Formula & Space group & System & Functional & Remark & Result \\
\hline
Mo2TaZrS8 & Pmm2 & W_Mo center (site 1 of 2), substituted fraction x = 1/4 & PET-OMAD-S (machine-learned potential) & doubtful: it includes the strain energy of another functional's geometry & ΔE_sub 0.12 eV \\
NbCu2 & - & (110) film, about 10 Å thick ({100} on the underlying cubic axes), with Ag for the outermost Cu & vdW-DF-cx & - & electronic density of states near the Fermi level (within about 0.2 eV) 0.733 states/eV per atom \\
Sc4C2SSe & P-6m2 & (11-20) facet, 6.9 Å thick film & HISS+SOC & - & calculated band-gap energy 2.00 eV \\
Fe4Pt2Pd2Ni & C2/m & (100) surface, 10.7 Å film & GGA-PBEsol & - & calculated band-gap energy 0.00 eV \\
AuCu & R-3m & Pt substituting for Au, 1 in 16 & r²SCAN & - & length of lattice vector a 2.847 Å; lattice parameter c 12.61 Å; average nearest-neighbor distance at the 12-coordinate dopant site 2.732 Å; change in average atomic volume -0.439 % \\
TiNb3 & Fm-3m & (110) surface, 4.6 Å film & MACE-MPA-0 (machine-learned potential) & - & E_surf 1.89 J/m2 \\
VSe & Cmcm & Mo substituting for V, 1 in 16 & WC & - & net spin magnetization integrated over the cell 1 μB; largest on-site spin moment 2.368 μB \\
AlInS2 & Ima2 & (0 1 0) facet, 9.0 Å thick film & mBEEF & - & ionisation energy 5.90 eV \\
BiLiS & P21/m & - & SOGGA & - & V/N 23.3 A^3/atom \\
Pt2Ta & Pnma & (0 0 1) facet, 12.8 Å thick film & r²SCAN & - & average nearest-neighbor distance ⟨d_NN⟩ 2.645 Å; film thickness measured between the outermost atomic centers 11.44 Å; minimum nearest-neighbour distance 2.586 Å \\
Ir4NbMg3 & P4/mmm & Pb_Mg center (site 3 of 3), substituted fraction x = 1/12 & r2SCAN+SOC & - & electronic density of states near the Fermi level (within about 0.4 eV) 0.189 states/eV per atom \\
MoVCrO7 & P-1 & Ti_Cr center, substituted fraction x = 1/4 & HSE & - & length of lattice vector a 5.536 Å; lattice parameter b 6.672 Å; lattice parameter c 7.859 Å; average nearest-neighbor distance at the 6-coordinate dopant site 1.964 Å; change in average atomic volume 1.153 % \\
Ru5Nb3Ta2 & P2/m & neutral V_Ta center, 30-site supercell & BEEF-vdW & - & electronic density of states near the Fermi level (within about 0.4 eV) 0.729 states/eV per atom \\
ZnAu3Y3Mg2 & Amm2 & (0 1 0) facet, 19.5 Å thick film & GGA-PBEsol & - & workfunction 3.43 eV \\
Bi3Sn3Cu5Au & P3m1 & Ag_Cu center (site 1 of 5), substituted fraction x = 1/15 & r2SCAN+rVV10 & - & electronic density of states near the Fermi level (within about 0.4 eV) 0.382 states/eV per atom \\
HfZr7S4 & P-3m1 & middle pair & LDA & - & electronic density of states near the Fermi level (within about 0.4 eV) 0.589 states/eV per atom \\
tetragonal scheelite VBiO4 & I41/a & - & HISS & - & calculated E_g^dir 3.871 eV \\
Al2CaSe4 & I422 & (1 0 0) facet, 7.4 Å thick film & WC & doubtful: it includes the strain energy of another functional's geometry & E_surf 0.18 J/m2 \\
Ti2Si3 & Fmmm & neutral H_i center, 30-site supercell & MS-B86bl & - & electronic density of states near the Fermi level (within about 0.4 eV) 0.344 states/eV per atom \\
BiCuO2 & C2/m & (0 1 0) facet, 5.4 Å thick film & GGA-PBEsol & - & calculated band-gap energy 0.98 eV \\
Cu4Ni2Ca & I4/mmm & - & MACE-MPA-0 (machine-learned potential) & - & incompressibility 104 GPa \\
TaSnS3Se & P3m1 & neutral S vacancy (site 2 of 3), 24-atom cell, from the pure elements & rVV10 & - & defect formation enthalpy ΔH_f 1.44 eV \\
Zn3AgRh2 & P4/mmm & neutral Ag_Zn center (next to 4 Ag, 4 Rh and 6 Zn), 24-site supercell & GGA-PBEsol & - & electronic density of states near the Fermi level (within about 0.4 eV) 0.390 states/eV per atom \\
RbCrSe2 & R3m & - & BLYP & - & largest on-site spin moment 3.221 μB \\
FeBaN3 & C2/m & (0 1 0) facet, 8.9 Å thick film & HSE & - & calculated band-gap energy 0.00 eV \\
Ge-III & - & Co_Ge center (site 1 of 2), substituted fraction x = 1/48 & r2SCAN+rVV10 & - & calculated energy gap between occupied and unoccupied states 0.000 eV \\
LiNbO2 & P63/mmc & Mn substituting for Li, 1 in 8 & r²SCAN & - & length of lattice vector a 2.909 Å; lattice parameter c 10.58 Å; average nearest-neighbor distance at the 6-coordinate dopant site 2.143 Å; change in average atomic volume 1.786 % \\
CoV5 & Cmmm & (0 1 0) facet, 6.1 Å thick film & HISS & - & electronic density of states near the Fermi level (within about 0.2 eV) 0.763 states/eV per atom \\
Zn3Sc4Si & R-3m & (10-10) facet, 5.4 Å thick film & HSE & doubtful: it includes the strain energy of another functional's geometry & E_surf 1.47 J/m2 \\
HgCd4S4Se & R3m & (11-20) facet, 8.3 Å thick film & N12 & - & CBM depth below vacuum 4.13 eV \\
CoRu2Sc3 & P4/mmm & (1 0 1) facet, 11.9 Å thick film & r²SCAN & - & average nearest-neighbor distance ⟨d_NN⟩ 2.646 Å; film thickness measured between the outermost atomic centers 10.71 Å; minimum nearest-neighbour distance 2.546 Å \\
TmH3 & P63/mmc & - & HSE & - & magnetic moment per atom 0.50 μB/atom \\